DFT results

HSE06 hybrid DFT run on Ba3Cu2Sn2Se8 (Fdd2) finished: net magnetization = 0.0 μB/atom